{"formula": "Li2BaThBr8", "sg": "P2/m, no. 10", "xc": "r²SCAN+rVV10", "mean Bader charge on lithium atoms [e]": 0.91, "mean Bader charge on barium atoms [e]": 1.59, "mean Bader charge on thorium atoms [e]": 2.47, "mean Bader charge on bromine atoms [e]": -0.73}
{"formula": "BaNb4O5F", "sg": "P4/mmm, no. 123", "xc": "DFT-r2SCAN", "mean Bader charge on barium atoms [e]": 1.64, "mean Bader charge on niobium atoms [e]": 1.45, "mean Bader charge on oxygen atoms [e]": -1.32, "mean Bader charge on fluorine atoms [e]": -0.83}
{"formula": "PrBi2O4Cl", "sg": "P4/mmm, no. 123", "xc": "DFT-r2SCAN", "mean Bader charge on praseodymium atoms [e]": 2.26, "mean Bader charge on bismuth atoms [e]": 1.89, "mean Bader charge on oxygen atoms [e]": -1.32, "mean Bader charge on chlorine atoms [e]": -0.78}
{"formula": "LaNi6Al6", "sg": "Immm", "xc": "DFT-r2SCAN", "mean Bader charge on lanthanum atoms [e]": 1.21, "mean Bader charge on nickel atoms [e]": -1.31, "mean Bader charge on aluminum atoms [e]": 1.11}
{"formula": "LiGa4I5", "sg": "I4, no. 79", "xc": "r²SCAN+rVV10", "mean Bader charge on lithium atoms [e]": 0.91, "mean Bader charge on gallium atoms [e]": 0.55, "mean Bader charge on iodine atoms [e]": -0.62}
{"formula": "La12Fe6Ga", "sg": "Im-3, no. 204", "xc": "DFT-r2SCAN", "mean Bader charge on lanthanum atoms [e]": 0.78, "mean Bader charge on iron atoms [e]": -1.20, "mean Bader charge on gallium atoms [e]": -1.82}
{"formula": "YRhBC", "sg": "P4/nmm", "xc": "DFT-r2SCAN", "mean Bader charge on yttrium atoms [e]": 1.91, "mean Bader charge on rhodium atoms [e]": -0.43, "mean Bader charge on boron atoms [e]": 0.76, "mean Bader charge on carbon atoms [e]": -2.25}
{"formula": "Cu2HgI3Br", "sg": "Cm", "xc": "r²SCAN+rVV10", "mean Bader charge on copper atoms [e]": 0.42, "mean Bader charge on mercury atoms [e]": 0.46, "mean Bader charge on iodine atoms [e]": -0.27, "mean Bader charge on bromine atoms [e]": -0.48}
{"formula": "Cm6IrCl11", "sg": "C2/m", "xc": "r²SCAN+rVV10", "average Bader charge of Cm [e]": 1.74, "mean Bader charge on iridium atoms [e]": -2.30, "mean Bader charge on chlorine atoms [e]": -0.74}
{"formula": "C3H16As2N2O8", "sg": "C2/c, no. 15", "xc": "r²SCAN+rVV10", "mean Bader charge on carbon atoms [e]": 0.20, "mean Bader charge on hydrogen atoms [e]": 0.38, "mean Bader charge on arsenic atoms [e]": 2.82, "mean Bader charge on oxygen atoms [e]": -1.24, "mean Bader charge on nitrogen atoms [e]": -1.17}
{"formula": "Ba2ZnAsP", "sg": "Pmmn, no. 59", "xc": "r²SCAN+rVV10", "mean Bader charge on barium atoms [e]": 1.32, "mean Bader charge on zinc atoms [e]": 0.34, "mean Bader charge on arsenic atoms [e]": -1.55, "mean Bader charge on phosphorus atoms [e]": -1.44}
{"formula": "Th6CCl15", "sg": "Im-3m", "xc": "r²SCAN+rVV10", "mean Bader charge on thorium atoms [e]": 2.16, "mean Bader charge on carbon atoms [e]": -2.37, "mean Bader charge on chlorine atoms [e]": -0.71}
{"formula": "BaPbSe2", "sg": "Pmm2, no. 25", "xc": "r²SCAN+rVV10", "mean Bader charge on barium atoms [e]": 1.43, "mean Bader charge on lead atoms [e]": 0.91, "mean Bader charge on selenium atoms [e]": -1.17}
{"formula": "Li4Mg2HgGa", "sg": "P-4m2, no. 115", "xc": "DFT-r2SCAN", "mean Bader charge on lithium atoms [e]": 0.85, "mean Bader charge on magnesium atoms [e]": 1.24, "mean Bader charge on mercury atoms [e]": -2.87, "mean Bader charge on gallium atoms [e]": -2.98}
{"formula": "Au4ZnAl", "sg": "C2/c", "xc": "DFT-r2SCAN", "mean Bader charge on gold atoms [e]": -0.66, "mean Bader charge on zinc atoms [e]": 0.64, "mean Bader charge on aluminum atoms [e]": 1.99}
{"formula": "Ac2CuSbS5", "sg": "Cmc21, no. 36", "xc": "DFT-r2SCAN", "mean Bader charge on copper atoms [e]": 0.48, "mean Bader charge on actinium atoms [e]": 2.07, "mean Bader charge on antimony atoms [e]": 1.25, "mean Bader charge on sulfur atoms [e]": -1.17}
{"formula": "Au2Zn3Ga", "sg": "Pmc21, no. 26", "xc": "DFT-r2SCAN", "mean Bader charge on gold atoms [e]": -0.91, "mean Bader charge on zinc atoms [e]": 0.43, "mean Bader charge on gallium atoms [e]": 0.52}
{"formula": "K3Na2InO4", "sg": "P21/c, no. 14", "xc": "DFT-r2SCAN", "mean Bader charge on potassium atoms [e]": 0.80, "mean Bader charge on sodium atoms [e]": 0.84, "mean Bader charge on indium atoms [e]": 1.65, "mean Bader charge on oxygen atoms [e]": -1.43}
{"formula": "MgNi2Si2", "sg": "I4/mmm", "xc": "DFT-r2SCAN", "mean Bader charge on magnesium atoms [e]": 1.66, "mean Bader charge on nickel atoms [e]": -0.64, "mean Bader charge on silicon atoms [e]": -0.19}
{"formula": "Cu3Sb", "sg": "P63/mmc, no. 194", "xc": "DFT-r2SCAN", "mean Bader charge on copper atoms [e]": 0.04, "mean Bader charge on antimony atoms [e]": -0.13}
{"formula": "orthorhombic CaBi2Ta2O9", "xc": "DFT-r2SCAN", "mean Bader charge on calcium atoms [e]": 1.61, "mean Bader charge on bismuth atoms [e]": 1.99, "mean Bader charge on tantalum atoms [e]": 3.01, "mean Bader charge on oxygen atoms [e]": -1.29}
{"formula": "SrMg6Ni6", "sg": "Immm, no. 71", "xc": "DFT-r2SCAN", "mean Bader charge on strontium atoms [e]": 1.15, "mean Bader charge on magnesium atoms [e]": 1.41, "mean Bader charge on nickel atoms [e]": -1.60}
{"formula": "BaGa3Al4", "sg": "P4/mmm, no. 123", "xc": "DFT-r2SCAN", "mean Bader charge on barium atoms [e]": 1.17, "mean Bader charge on gallium atoms [e]": -1.49, "mean Bader charge on aluminum atoms [e]": 0.82}
{"formula": "LiIn5O8", "sg": "F-43m, no. 216", "xc": "DFT-r2SCAN", "mean Bader charge on lithium atoms [e]": 0.91, "mean Bader charge on indium atoms [e]": 1.92, "mean Bader charge on oxygen atoms [e]": -1.31}
{"formula": "Y2InTe4", "sg": "Fd-3m, no. 227", "xc": "r²SCAN+rVV10", "mean Bader charge on yttrium atoms [e]": 1.85, "mean Bader charge on indium atoms [e]": 0.75, "mean Bader charge on tellurium atoms [e]": -1.11}
{"formula": "Ca4AgN", "sg": "Cmcm, no. 63", "xc": "r²SCAN+rVV10", "mean Bader charge on calcium atoms [e]": 1.22, "mean Bader charge on silver atoms [e]": -2.79, "mean Bader charge on nitrogen atoms [e]": -2.10}
{"formula": "Ru2Rh3Pt", "sg": "Cmcm", "xc": "DFT-r2SCAN", "mean Bader charge on ruthenium atoms [e]": 0.17, "mean Bader charge on rhodium atoms [e]": 0.00, "mean Bader charge on platinum atoms [e]": -0.33}
{"formula": "LuBiO4", "sg": "C2/c, no. 15", "xc": "DFT-r2SCAN", "mean Bader charge on lutetium atoms [e]": 2.27, "mean Bader charge on bismuth atoms [e]": 2.57, "mean Bader charge on oxygen atoms [e]": -1.21}
{"formula": "Eu2ScSbO6", "sg": "Fm-3m, no. 225", "xc": "DFT-r2SCAN", "mean Bader charge on europium atoms [e]": 1.61, "mean Bader charge on scandium atoms [e]": 2.10, "mean Bader charge on antimony atoms [e]": 3.10, "mean Bader charge on oxygen atoms [e]": -1.40}
{"formula": "YMnCo", "sg": "Imma", "xc": "DFT-r2SCAN", "mean Bader charge on yttrium atoms [e]": 1.37, "mean Bader charge on manganese atoms [e]": -0.35, "mean Bader charge on cobalt atoms [e]": -1.02}
{"formula": "C5H9N3S", "sg": "P-1, no. 2", "xc": "r²SCAN+rVV10", "mean Bader charge on carbon atoms [e]": 0.29, "mean Bader charge on hydrogen atoms [e]": 0.19, "mean Bader charge on nitrogen atoms [e]": -1.00, "mean Bader charge on sulfur atoms [e]": -0.15}
{"formula": "Y6Ge2TeS3", "sg": "C2/m, no. 12", "xc": "DFT-r2SCAN", "mean Bader charge on yttrium atoms [e]": 1.75, "mean Bader charge on germanium atoms [e]": -2.11, "mean Bader charge on tellurium atoms [e]": -1.44, "mean Bader charge on sulfur atoms [e]": -1.61}